* ScNiP (F4̄3m): WC calculated min. direct gap 1.371 eV